Computed values

crystal	space group	system	functional	remark	result
InGa2N3	P3m1	Fe_Ga (site 2 of 2), substitution level 1/8	r2SCAN	-	net magnetic moment of the simulation cell (spin only) 5 μB; maximum site-projected spin moment 3.872 μB
BST50	Fm-3m	-	LDA	doubtful: it includes the strain energy of another functional's geometry	ΔE_mix vs. I4/mcm SrTiO3 and I4/mcm BaTiO3 8.387 meV atom⁻¹
Zr2NbCN2	Imm2	-	PBEsol	-	ΔH_f -1.45 eV atom⁻¹
ordered Bi2S1.5Se1.5	Pm	2D slab, 1-layer	rVV10	-	cleavage energy 0.59 J m-2
(11-20) ordered Hf0.5Zr0.5N surface	P-6m2	t_film = 9.4 Å	RPBE	-	work function φ 3.71 eV
CsCl-type LuIr	-	neutral V_Lu, Ir-rich limit, 32-atom supercell	SevenNet-l3i5 (machine-learned potential)	-	formation energy 1.90 eV
GeSb2SeTe3	-	neutral Se_Sb (site 1 of 2) in a sheet, 28-atom supercell, referenced to the pure elements	MACE-MPA-0 (machine-learned potential)	-	formation energy 1.05 eV
SnCSi22	Amm2	-	GLLB-SC	-	directional harmonic mean hole mass ⟨1/m_h*⟩⁻¹ 0.267 m0